compound	space group	system	functional	remark	result
low-cristobalite SiO₂(101) carrying 4.9 single silanol (≡Si–OH) sites per nm²	-	etch step (*NH)(*O)2SiF + HF(g) → (*NH)(*O)SiF2 + *OH (HF breaking the Si-O back bond; NH in place of one of the site's O neighbours), in-plane cell area of 1.63 nm²	HSE06-D3(BJ)//r2SCAN+rVV10	not checked against measurements	adsorption energy before reaction (negative if bound) -0.63 eV; reaction energy (from the separated reactants to the product) 0.43 eV; reaction energy (from the separated reactants to the product, at the best site found) -0.28 eV
amorphous Ga-Zn-O with Ga:Zn = 5:1	-	O atom (bonded to 3 Ga; to 2 Ga without the defect; 3.59 Å from the defect) at an O vacancy holding one H (charge -1; as H on metal; the missing O was bonded to 3 Ga; nearest metals Ga at 1.6 Å, Ga at 1.8 Å, Ga at 2.1 Å, Ga at 3.4 Å and Ga at 3.4 Å)	LAK on r2SCAN geometries	such values missed their lab check; a learned potential made the glass; metals trap two of the electrons, and in HSE06 such forms are almost never as stable as charge +1	quadrupole coupling C_Q of ¹⁷O 4.87 MHz
amorphous InGaZnO₄	-	Ga atom (bonded to 4 O; to 5 O without the defect; 2.93 Å from the defect) at an O vacancy (charge +2; the missing O was bonded to 1 Ga and 3 Zn; nearest metals Zn at 2.1 Å, Zn at 2.6 Å, Zn at 2.7 Å, Ga at 2.9 Å and In at 3.5 Å)	DFT (r2SCAN)	such values missed their lab check; a learned potential made the glass	quadrupole coupling C_Q of ⁷¹Ga -25.4 MHz; field-gradient asymmetry η 0.30
isolated neutral Sc–Zr atom pair	-	most stable electronic state found, E = 0 for the dissociated atoms	scalar-relativistic r2SCAN	not checked against measurements	interaction energy (0.25 Å apart) 8892.6 eV; interaction energy (0.3 Å apart) 5876.3 eV; interaction energy (0.35 Å apart) 4056.5 eV; interaction energy (0.4 Å apart) 2791.8 eV; interaction energy (0.45 Å apart) 1990.1 eV; interaction energy (0.5 Å apart) 1466.5 eV
loss of one Cl atom from adsorbed Al(C₂H₅)₂Cl to the surface, forming Al(C₂H₅)₂* and Cl*, on Al-terminated Al₃Ti(110)	-	-	harmonic transition-state theory on rev-vdW-DF2	this method missed its lab check on barriers; only an estimate, as no saddle converged	log10 of the forward rate constant in s⁻¹ (200 °C) 12.4; log10 of the forward rate constant in s⁻¹ (300 °C) 12.4; log10 of the forward rate constant in s⁻¹ (400 °C) 12.4; log10 of the backward rate constant in s⁻¹ (300 °C, per site at unit coverages) 12.2; log10 of the reaction probability per collision from the gas (300 °C) 0.0
baddeleyite-type hafnium(IV) oxide	-	H interstitial neighboring Sn replacing Hf (Hᵢ–Sn_Hf), charge state +1	DFT (r2SCAN)	such values missed their lab check	initial-state O 1s binding-energy shift from the perfect crystal (one atom 1.1 Å from the defect's centre) 2.06 eV; initial-state O 1s binding-energy shift from the perfect crystal (one atom 2.0 Å from the defect's centre) 0.25 eV; initial-state O 1s binding-energy shift from the perfect crystal (one atom 2.1 Å from the defect's centre) 0.29 eV; initial-state O 1s binding-energy shift from the perfect crystal (one atom 2.2 Å from the defect's centre) 0.13 eV; initial-state O 1s binding-energy shift from the perfect crystal (one atom 2.6 Å from the defect's centre) 0.41 eV; initial-state O 1s binding-energy shift from the perfect crystal (mean over 2 atoms 3.1 Å from the defect's centre, the lower in value of 2 sorts there) 0.23 eV
the reaction Cu(hfac)(cod)* + O* → Cu(CF3C(O)CC(CF3)O)(cod)* + OH* on Cu(111)	-	cod: 1,5-cyclooctadiene, hfac: hexafluoroacetylacetonate	RPBE//rev-vdW-DF2	the barrier may be too low, as DFT didn't follow the whole path	activation barrier from the separately adsorbed reactants 0.90 eV
beta-gallium sesquioxide	-	W replacing Ga (W_Ga), Ga site, CN = 6 (O), d_avg = 2.00 Å, M = 2 μB (q = +1), 3 μB (q = 0)	DD-r2SCAN	such values missed their lab check	relaxation energy (charge +1, from the geometry of charge 0) 1.05 eV; Huang Rhys factor (charge +1, from the geometry of charge 0) 17; effective phonon energy (charge +1, along the +1/0 configuration coordinate) 55 meV; relaxation energy (charge 0, from the geometry of charge +1) 1.04 eV; Huang Rhys factor (charge 0, from the geometry of charge +1) 18; effective phonon energy (charge 0, along the +1/0 configuration coordinate) 52 meV
gas-phase reaction Mo(NEt2)6 + NH3 → Mo(NH2)(NEt2)5 + HNEt2	-	-	ωB97M(2)//PBE0-D3(BJ)	not checked against measurements; a species has a lower, rearranged form; the barrier from the reactants' complex may be much higher	activation enthalpy at 298 K (one step, from separated reactants) 296.3 kJ/mol
cyclopentadiene adsorbed on Ir(211)	-	-	detailed balance with unit sticking on optB88-vdW//rev-vdW-DF2	the same calculation in rev-vdW-DF2 missed its lab check on binding energies	log10 of the desorption rate constant in s⁻¹ (200 °C) -15.1; log10 of the desorption rate constant in s⁻¹ (300 °C) -9.3; log10 of the desorption rate constant in s⁻¹ (400 °C) -5.3
ZrB2	P6/mmm	H migration by the interstitial mechanism, at the highest saddle for diffusion within the (001) plane, H next to 2 B	DFT (r2SCAN)	rough, from a coarse k-mesh	relaxation volume 2.7 Å³
oxygen vacancy in TaN(001)/a-SiO₂/TaN(001) stack with 4.0 extra O atoms per nm²	-	2.2 Å from the outermost atomic plane of the electrode at interface 1, coordinated by 1 Si and 1 Ta, 8.0×10¹³ cm⁻²	DFT (r2SCAN)	one site in one model	number of Bader electrons that the electrode gains from the defect 0.28; shortest distance across the vacancy, Si-Ta 3.36 Å
amorphous Si3N4 with 4.3 NH2 and 4.3 NH per nm²	-	reaction N-H* + SiMe3(NMe2) → N-SiMe3* + HNMe2 (first ligand exchange), surface supercell of 1.16 nm²	RPBE//r2SCAN+rVV10	r2SCAN+rVV10 missed its lab check on barriers; its edge-sharing tetrahedra may be unusually reactive; one patch of a glass that a learned potential made	activation barrier (from the adsorbed state) 1.57 eV; transition-state energy (relative to the separated reactants) 1.90 eV; reverse barrier (from the adsorbed products) 1.53 eV; overall barrier (largest rise from any state to a later one, desorption included) 1.90 eV
atomic F adsorbed on bare θ-TaN(0001), ending in Ta	-	adsorbate surface density 1.12 × 10¹⁸ m⁻²	r2SCAN+rVV10	this method missed its lab check; the surface is metastable, as it has a lower form	adsorption energy (negative if bound) -6.16 eV; adsorption energy (against half a free F2 molecule) -5.30 eV
SiH3Cl adsorbed on bare Ge(100), with buckled dimers (p(2×2))	-	coverage 0.78 per nm², reacted: split into SiH3 (on Ge) and Cl (on Ge), 1 Si-Cl bond opened	RPBE-D3//r2SCAN+rVV10	the same calculation in r2SCAN+rVV10 missed its lab check; other products may be lower	reactive adsorption energy from the gas (negative if exothermic) -1.16 eV
gas-phase dissociation i-C3F7OCH3⁻ (in loosely held pieces) → (CF3)2CFOCH2⁻ (rearranged) + H	-	parent molecule: heptafluoroisopropyl methyl ether	ωB97M-V//ωB97X-D3(BJ)	not checked against measurements	dissociation energy at 0 K 2.20 eV
heavily gallium-doped 3C-SiC (F-43m) with 1.56% silicon-site substitution (7.6×10²⁰ cm⁻³)	-	neutral dopants arranged periodically, fixed undoped r2SCAN cell, without spin-orbit interaction	LAK on r2SCAN geometries	the same calculation in HSE06 missed its lab check	optical effective mass of the holes 0.805 m_e; unscreened plasma energy 1.14 eV
single strontium adatom on suspended monolayer HfSe₂ (1T polytype) without defects	-	-	HSE06+rVV10 on r2SCAN+rVV10 geometries	not checked against measurements; may not be converged	barrier to pass through the sheet from where it lands 5.35 eV
wz-AlN with Sc on 16.7% of all cation sites, ordered into alternate cation layers along c	-	Al₄₀Sc₈N₄₈ cell at zero stress, uniform ferroelectric switching through the h-BN-like structure	r2SCAN+rVV10	-	volume per cation site (at the transition state) 20.81 Å³; c/a ratio (at the transition state) 1.295; calculated band gap (at the transition state) 3.01 eV
H-terminated Si(100)-(2×1) (one H per dimer atom)	-	recoil ejection of H from the surface, kick 25° from the outward normal at a random open azimuth to the H atom, which has 1 H-Si bond to the surface and is outermost, 1.18 nm² cell at 0 K	DFT (r2SCAN)	Bader's method divides the host's own bonds unreliably	mean Bader charge of the Si bonded to it (before the kick) 0.60 e
bare W(110) surface	-	reaction HfCp(NMe2)3 → Hf(C5H5)(NMe2)2* + NMe2* (HfCp(NMe2)3 = (cyclopentadienyl)tris(dimethylamido)hafnium) at a full inhibitor layer of ethanethiol (bound by EtSH → C2H5S* + ½ H2; 6.1 per nm²), 1.48 nm² surface unit cell, gas-phase pressure of 10 Pa	transition-state theory on r2SCAN+rVV10	not checked against measurements; from a constrained structure, not a true saddle; the final products' energy is unknown; with estimated vibrations	log10 of the net rate per site in s⁻¹, ignoring competing reactions (150 °C) -66.1; log10 of the net rate per site in s⁻¹, ignoring competing reactions (250 °C) -54.8; log10 of the net rate per site in s⁻¹, ignoring competing reactions (350 °C) -47.1
yttrium-doped wurtzite Al₀.₆₇Sc₀.₃₃N (16.7% of cation sites)	-	σ = 0, single SQS configuration, Al₂₄Sc₁₆Y₈N₄₈	DFT (r2SCAN)	the same calculation in r2SCAN+rVV10 missed its lab check	optical permittivity perpendicular to c 5.38; optical permittivity along c 5.57
rutile tin(IV) oxide	-	Zn replacing Sn neighboring Ta replacing Sn (Zn_Sn–Ta_Sn), charge state -1	DFT (r2SCAN)	such values missed their lab check	initial-state O 1s binding-energy shift from the perfect crystal (mean over 2 atoms 1.4 Å from the defect's centre) -0.39 eV; initial-state O 1s binding-energy shift from the perfect crystal (mean over 2 atoms 2.5 Å from the defect's centre) -0.86 eV; initial-state O 1s binding-energy shift from the perfect crystal (mean over 2 atoms 2.6 Å from the defect's centre) -0.15 eV; initial-state O 1s binding-energy shift from the perfect crystal (mean over 2 atoms 3.4 Å from the defect's centre) -1.13 eV; initial-state O 1s binding-energy shift from the perfect crystal (mean over 2 atoms 3.5 Å from the defect's centre) -0.30 eV; initial-state O 1s binding-energy shift from the perfect crystal (mean over 2 atoms 3.9 Å from the defect's centre) -0.30 eV
gas-phase reaction BMe2F → BMe2 + F	-	-	a collision-limit estimate on ωB97M(2)//PBE0-D3(BJ)	not checked against measurements	log10 of an upper bound on the high-pressure rate constant in s⁻¹ (200 °C) -60.5; log10 of an upper bound on the high-pressure rate constant in s⁻¹ (300 °C) -46.8; log10 of an upper bound on the high-pressure rate constant in s⁻¹ (400 °C) -37.2
the gas-phase reaction Sb(iBu)Cl2 → SbCl2 + iBu	-	-	a collision-limit estimate on ωB97M(2)//PBE0-D3(BJ)	not checked against measurements	log10 of an upper bound on the high-pressure rate constant in s⁻¹ (200 °C) -7.6; log10 of an upper bound on the high-pressure rate constant in s⁻¹ (300 °C) -2.8; log10 of an upper bound on the high-pressure rate constant in s⁻¹ (400 °C) 0.6
SiH₃Cl on the TiN(111) surface passivated by a complete layer of NH where the next N layer would be	-	intact molecule, surface coverage 1.08 nm^-2	rev-vdW-DF2	not checked against measurements; an idealized termination	adsorption energy (negative if bound) -0.26 eV
monoclinic As2Se3	P21/c	Ge on Se's site, on the 4e site with 2 As neighbours at a mean 2.43 Å	r2SCAN+rVV10 with HSE06 band edges	-	zero phonon line (hole capture at charge -1) 1.14 eV; relaxation energy (hole capture at charge -1) 0.60 eV; mean phonon energy (hole capture at charge -1) 7 meV; lower bound on the Huang Rhys factor (hole capture at charge -1) 79.8; classical barrier to nonradiative capture (hole capture at charge -1) 0.12 eV; emission width at 300 K (hole capture at charge -1) 0.42 eV
the gas-phase reaction RuCp(dmpd) + NH3 → Ru(dmpd)(NH2) + CpH	-	dmpd: 2,4-dimethylpentadienyl	r2SCAN-D4//PBE0-D3(BJ)	not checked against measurements	reaction enthalpy at 298 K 221.1 kJ/mol
the gas-phase ion-pair formation e⁻ + TiH2Cl2 → TiHCl2⁺ + H⁻ + e⁻	-	-	CCSD(T)//ωB97X-D3(BJ)	not checked against measurements; some of this molecule's thresholds have a large triples correction; a ground state's spin is unsure	thermochemical threshold energy at 0 K 10.17 eV
Ru(0001), with a quarter layer of O in hcp hollows (2×2)	-	F atom (bonded to Hf, and to Ru of the surface; one of 2 alike) of intact adsorbed HfF4, coverage 0.99 per nm²	PBEsol ΔSCF on r2SCAN+rVV10 geometries	not checked against measurements	core-level F 1s binding-energy shift (relative to F bonded to Hf in gaseous HfF4, after adding the adsorbate-free surface's work function) -3.29 eV
acid–base equilibrium [In(C₂H₃N₃)(H₂O)₅]³⁺ ⇌ H⁺ + [In(C₂H₃N₃)(OH)(H₂O)₄]²⁺ in aqueous medium	-	ligand, in any protonation state: 1,2,4-triazole	ωB97M-V/SMD//B3LYP-D4 with 12 explicit outer waters	this method missed its lab check; the method's mean absolute error on like measurements is 1.6 log units; a structure keeps a stray imaginary mode	pKa at 25 °C 3.7; standard Gibbs energy of reaction at 25 °C 21.2 kJ/mol
InMe3 adsorbed on fluorinated anatase TiO2(101), with 5.2 terminal F and 5.2 bridging F per nm²	-	coverage 0.86 per nm², intact	r2SCAN+rVV10	the gap nearly closes, so it's sensitive to the cell and method; at best metastable, as a reacted form is lower in r2SCAN+rVV10	nonlocal dispersion term of the adsorption energy -0.33 eV